Computed values

Formula	Symmetry	Method	Bulk modulus B0 [GPa]
TaSiAs	P4/nmm	r2SCAN+rVV10	174